Simulation summary

With r2SCAN, we obtain for La on Y's site in YAG (Y3Al5O12) (Ia-3d) (remark: this charge state isn't settled) a r_min(La–O), charge state q = +1 of 2.37 Å and an off-centre displacement of the La atom at charge +1 of 0.02 Å.
Calculations on hydrolytic cleavage of the gallium–arsenic bond of the GaAs model compound Ga(OH)2(H2O)-AsH2 by H3O⁺ in aqueous acid (no further explicit waters, etchant at 1 mol/L, hydrolysis) with DLPNO-CCSD(T)/CBS//B3LYP-D4 plus ωB97M-V/SMD solvation (remark: this method missed its lab check; the metal has fewer neighbors than in many solids, so may react far more easily than its film; the metal may hold too few waters; with so few waters the separated reactants lie too high, so the etchant seems too reactive; ωB97M-V's barriers on metals are below measured ones) yield a Gibbs free energy of activation ΔG‡ at 25 °C for the greatest climb from the reactants or any previously reached minimum of 84.7 kJ mol⁻¹ and a log10 of the Eyring rate constant per bond (s⁻¹) at 25 °C and 1 M etchant of -2.0.
Calculations on an O atom (neighbours Ga at 1.86 Å (which has 4 O), In at 2.12 Å (5 O), In at 2.13 Å (5 O); 2.89 Å from the defect) at an O vacancy (charge +1; the missing O was bonded to 2 In and 2 Zn; nearest metals Zn at 1.8 Å, In at 2.2 Å, In at 2.5 Å, Zn at 2.6 Å and Ga at 3.3 Å) in a-In–Ga–Zn–O with cation ratio In:Ga:Zn = 1:1:2 with HSE06 on r2SCAN geometries (remark: a learned potential made the glass; this form is never the stable one in HSE06) yield a s-projected atomic spin population (PAW sphere) of 0.010 electrons and a p-orbital spin population in the atom's PAW sphere of 0.064 electrons.
Calculations on a Ga atom (bonded to 4 O; 3.57 Å from the defect) at an O vacancy holding two H (charge 0; as two H on metals; the missing O was bonded to 2 In, 1 Ga and 1 Zn; nearest metals Ga at 2.1 Å, In at 2.2 Å, Zn at 2.3 Å, In at 2.5 Å and Zn at 3.2 Å) in InGaZnO4 with an amorphous structure with r2SCAN (remark: not checked against measurements; a learned potential made the glass; with the core hole its sign may differ) yield an initial-state Ga 1s binding energy relative to the average for gallium in the defect-free film of 0.04 eV and a Ga 1s binding energy shift in the initial-state approximation, relative to the same atom without the defect of 0.08 eV.
Calculations on F atom elimination from WF5(OH) upon gas-phase electron capture to leave the WF4(OH)⁻ anion with r2SCAN-D4//ωB97X-D3(BJ) (remark: not checked against measurements; a ground state's spin is unsure) yield a thermochemical reaction threshold ΔE(0 K) of 3.59 eV.
Calculations on randomly placed interstitial C atoms in NiAl (Pm-3m) (2.8 per 100 lattice sites, begun on the site that a DFT search chose, atoms at rest, averaged over directions) with LDA + Kubo-Greenwood on PBEsol geometries (remark: not checked against measurements; the interstitials may not be on their most stable site; another site could change it twofold or more; many interstitials left their starting site) yield an electrical resistivity in the T → 0 limit of 28.2 μΩ-cm and a ρ_res/c (c = defect concentration) of 10 μΩ cm per % of sites.
With binary-encounter-Bethe (BEB) theory on Hartree-Fock orbitals with an ωB97M-V threshold, we obtain for gaseous WH2F3 (name: trifluorodihydridotungsten) (remark: not checked against measurements; Hartree-Fock's electronic state may differ from DFT's) a total electron impact ionisation cross-section at 10 eV of 0.0479 Å², a total electron impact ionisation cross-section at 12 eV of 0.153 Å², a total electron impact ionisation cross-section at 15 eV of 0.400 Å², a total electron impact ionisation cross-section at 20 eV of 1.38 Å², a total electron impact ionisation cross-section at 30 eV of 3.80 Å² and a total electron impact ionisation cross-section at 50 eV of 6.18 Å².
Calculations on the etch step (*O)2SiF2 + HF(g) + HF(g) → (*O)SiF3 + *OH + HF(g) (HF breaking the Si-O back bond, with a second HF as the proton's relay) on F/SiO2(0001) (α-quartz, F coverage 9.7 nm⁻²) (1.44 nm² cell) with HSE06-D3(BJ)//r2SCAN+rVV10 with a ωB97M-V cluster correction (remark: r2SCAN+rVV10 missed its lab check on barriers) yield an activation energy from the adsorbed state of 1.14 eV, a saddle-point energy relative to the separated-reactant asymptote of 0.62 eV and a reverse barrier from the adsorbed products of 0.88 eV.